Simulation summary

monoclinic K2Cu3Br5 in C2/m was studied in DFT-PBEsol, where its atomic volume equals 24.6 Å^3/atom.

cubic PdGa in Pm-3m was studied in MS2, where its DOS within ~0.2 eV of E_F equals 0.335 states/eV per atom and its mean Fermi velocity ⟨v_F⟩ equals 8.840 10⁵ m/s.